Formula  Symmetry  System  Functional  Remark  Specific surface energy [J m-2]
Sc$_{7}$Ag$_{8}$PrBa$_{16}$O$_{32}$  No. 139  (001) face  DFT (r2SCAN)  -  1.16
InRb$_{2}$Ge$_{4}$As$_{7}$  No. 31  (100) face  r2SCAN+rVV10  -  0.33
intermetallic ErPt$_{7}$  No. 225  (331) face  DFT (r2SCAN)  -  1.82
intermetallic Hf$_{3}$TiV$_{8}$  No. 8  (11$\bar{2}$) face  DFT (r2SCAN)  -  2.18
YNiSi$_{2}$ (yttrium nickel silicide)  No. 63  (100) face, spin-restricted  DFT (r2SCAN)  -  1.66
orthorhombic PbSrO$_{3}$  No. 62  (010) face  DFT-PBEsol  -  0.95
Sc4C3  I-43d  (100) surface  r2SCAN+rVV10  may be polar  2.35
intermetallic Tb$_{2}$Ni$_{2}$Al  No. 71  (011) face, spin-restricted  DFT (r2SCAN)  -  1.33
intermetallic SrPdCd$_{2}$  No. 63  (010) face  DFT (r2SCAN)  -  0.67
M'-type TaDyO$_{4}$  -  (010) face  DFT (r2SCAN)  -  0.85
Sr$_{4}$GeAs$_{4}$  No. 218  (110) face  r2SCAN+rVV10  -  1.04
RaCrO$_{4}$ (radium chromium oxide)  No. 88  (112) face, spin-restricted  DFT (r2SCAN)  -  0.37